Computed values

BaSrGeSe4 (No. 11), Pb-on-Ge substitution (Pb_Ge), 1 out of 4
functional: DD-RSH-CAM
calculated widest gap in the density of states around EF: 2.350 eV
calculated energy of the lowest unoccupied state relative to the highest occupied state: 2.350 eV

palmierite-type Ba3Nb2O8, H-on-O substitution (H_O) (2-fold site), 1 out of 16
functional: PBEsol
calculated widest gap in the density of states around EF: 3.761 eV
calculated energy of the lowest unoccupied state relative to the highest occupied state: 0.000 eV

LuScTa2O8 (No. 3), Mo-on-Ta substitution (Mo_Ta) (site 2 of 2), 1 out of 4
functional: HSE06
remark: doubtful
calculated widest gap in the density of states around EF: 2.168 eV

Cs4Au2HCl (No. 10)
functional: optB88-vdW
calculated widest gap in the density of states around EF: 2.237 eV
calculated energy of the lowest unoccupied state relative to the highest occupied state: 2.237 eV

YSc4Al3N8 (No. 160), As-on-N substitution (As_N) (site 7 of 8), doped with 3.12% arsenic
functional: DD-r2SCANH
calculated widest gap in the density of states around EF: 1.053 eV
calculated energy of the lowest unoccupied state relative to the highest occupied state: 1.053 eV

2H-YCuO2 (P63/mmc), As substituting for O, 1 in 16
functional: DSH
remark: doubtful: the run may have ended in a false, metastable or unconverged electronic or spin state
calculated widest gap in the density of states around EF: 0.393 eV
calculated energy of the lowest unoccupied state relative to the highest occupied state: 0.000 eV
max. atomic spin moment ms: 0.587 μ_B
observed: undoped YCuO2 (phase not stated): optical gap = 3.5 eV

B5PAs2Sb2 (No. 44), neutral O interstitial (O_i), 50 atoms per supercell
functional: HSEsol+SOC
calculated widest gap in the density of states around EF: 1.008 eV
calculated energy of the lowest unoccupied state relative to the highest occupied state: 1.008 eV

FrY2F7 (Cmmm), O substituting for F (site 2 of 3), 1 in 21
functional: HSE06
calculated widest gap in the density of states around EF: 3.935 eV
calculated energy of the lowest unoccupied state relative to the highest occupied state: 3.600 eV
net μ_spin per cell: 1 μ_B
max. atomic spin moment ms: 0.899 μ_B

Pb2Bi2S3Po2 (No. 164)
functional: rVV10
calculated widest gap in the density of states around EF: 0.230 eV
calculated energy of the lowest unoccupied state relative to the highest occupied state: 0.230 eV

hexagonal YGaO3 (No. 185), Hf-on-Ga substitution (Hf_Ga), 1 out of 6
functional: BEEF-vdW
calculated widest gap in the density of states around EF: 3.058 eV
calculated energy of the lowest unoccupied state relative to the highest occupied state: 0.000 eV

GaAl2P3 (P3m1), neutral P vacancy (next to 3 Al and 1 Ga), 24-atom cell
functional: PBEsol+D3
remark: doubtful: the moment doesn't fit the electron count, so bands are partly filled on this k-mesh
calculated widest gap in the density of states around EF: 0.630 eV
calculated energy of the lowest unoccupied state relative to the highest occupied state: 0.000 eV

AgAlSe2O8 (No. 12), Zn-on-Al substitution (Zn_Al), 1 out of 4
functional: r2SCAN
calculated widest gap in the density of states around EF: 2.273 eV
calculated energy of the lowest unoccupied state relative to the highest occupied state: 0.000 eV

SrTaNO2 (No. 108), Ba-on-Sr substitution (Ba_Sr), 1 out of 8
functional: HSE06
calculated widest gap in the density of states around EF: 2.757 eV
calculated energy of the lowest unoccupied state relative to the highest occupied state: 2.757 eV
observed: undoped SrTaNO2 (perovskite, I4/mcm): optical gap = 2.1 eV (powder, from absorption onset wavelength, diffuse reflectance)

BaMgLaRuO6 (No. 82), Sr-on-Ba substitution (Sr_Ba), 1 out of 4
functional: HSE06
remark: not the ground state
calculated widest gap in the density of states around EF: 2.275 eV
calculated energy of the lowest unoccupied state relative to the highest occupied state: 2.275 eV
net μ_spin per cell: 12 μ_B
max. atomic spin moment ms: 1.825 μ_B

Hf2Sn2S3Se5 (No. 156)
functional: HSE06
calculated widest gap in the density of states around EF: 1.232 eV
calculated energy of the lowest unoccupied state relative to the highest occupied state: 1.232 eV

In2GaAl3As6 (No. 156)
functional: HSE06
calculated widest gap in the density of states around EF: 1.253 eV
calculated energy of the lowest unoccupied state relative to the highest occupied state: 1.253 eV